crystal  space group  case  observed  method  remark  surface energy σ [J/m^2]
Y2Rh2Zn(010) surface  Immm  11.6 Å thick film  -  MACE-MPA-0 (machine-learned potential)  -  1.34
B20 PdGa(001) surface  -  12.2 Å thick film  -  PBEsol  -  1.30
Ga4BP5(11-20) surface  R3m  5.6 Å thick film  -  PET-OMat-S (machine-learned potential)  -  0.61
Sr2Ag2Ge(010) surface  C2/c  6.0 Å thick film  -  rev-vdW-DF2  doubtful: it includes the strain energy of another functional's geometry  0.82
Mg3LaY2Ir3(010) surface  Amm2  18.8 Å thick film  -  LDA  doubtful: it includes the strain energy of another functional's geometry  1.40
Rb2KOCl(100) surface  Cmcm  8.2 Å thick film  -  AM05  doubtful: it includes the strain energy of another functional's geometry  0.32
SrLaTeSe(11-20) surface  R3m  11.0 Å thick film  -  PBEsol  -  0.77
Ti4CuGa5  P4/m  (110) surface, 13.1 Å film  -  HSE06  doubtful: it includes the strain energy of another functional's geometry  2.19
La2CuZnSi2(11-20) surface  P-6m2  4.2 Å thick film  -  PBEsol  -  1.36
ScAu2AgGa2(11-20) surface  P-3m1  8.9 Å thick film  -  PET-OMAD-S (machine-learned potential)  -  1.13
Al2GeS(110) surface  I-42d  5.9 Å thick film  -  HSE06  doubtful: it includes the strain energy of another functional's geometry  0.79
PtCu4Ga(11-20) surface  P-3m1  6.2 Å thick film  -  r2SCAN  -  1.40
Pb3CdS2Se2(10-10) surface  R-3m  3.6 Å thick film  -  N12  doubtful: it includes the strain energy of another functional's geometry  0.29
LaAs2  P21/c  (010) surface, 3.4 Å film  -  PET-MAD-S 1.6+D3(BJ) (machine-learned potential)  -  0.91
CaYPt2  Amm2  (110) surface, 10.0 Å film  -  PET-OMAD-S (machine-learned potential)  -  0.92
LaPd4Sn2(001) surface  P42/mnm  4.2 Å thick film  -  PBEsol  -  1.25
TiNi2Si6(10-10) surface  P-3m1  9.6 Å thick film  -  PET-OMat-S (machine-learned potential)  -  1.39
Ga2Al5N7(001) surface  C2/m  12.8 Å thick film  -  SCAN+rVV10  doubtful: it includes the strain energy of another functional's geometry  1.93
α-iron sesquioxide(11-20) surface  R-3c  9.4 Å thick film  Fe2O3 (R-3c): mean surface energy = 1.357 J/m²  HSEsol  doubtful: it includes the strain energy of another functional's geometry  2.39
Zr2Al3(100) surface  Fdd2  7.2 Å thick film  -  HSE06  doubtful: it includes the strain energy of another functional's geometry  1.90
MgNiIn(100) surface  Pnma  12.8 Å thick film  -  HSE12s+SOC  doubtful: it includes the strain energy of another functional's geometry  1.09
Hf2PtGa2(001) surface  C2/m  8.6 Å thick film  -  SG4  doubtful: it includes the strain energy of another functional's geometry  2.01
Hf2Co3Al(10-10) surface  P63/mmc  13.0 Å thick film  -  HSE06  doubtful: it includes the strain energy of another functional's geometry  2.55
MgSc4AgZn2  R-3m  (11-20) surface, 7.2 Å film  -  LDA  doubtful: it includes the strain energy of another functional's geometry  1.58